First-principles data

| compound | system | method | remark | nuclear quadrupole coupling constant C_Q of ¹⁷O [MHz] |
|---|---|---|---|---|
| a-InGaZnO$_4$ obtained at a quenching rate of 3 K ps⁻¹ | O atom (bonded to 1 In, 1 Ga and 2 Zn at 1.88 to 2.27 Å), defect-free, quenched sample 8 | HSE06 on r2SCAN geometries | such values missed their lab check; a learned potential made the glass; the sign means little, as η is near 1 | -4.02 |